Calculated properties

Q: What does r2SCAN give for NaHf3SnB5 (#164)?
A: The mean surface energy of the equilibrium morphology is 0.75 J m⁻², the Wulff area ratio A_{hkl}/A_total for the dominant form is 77 % and the elongation of the equilibrium morphology is 1.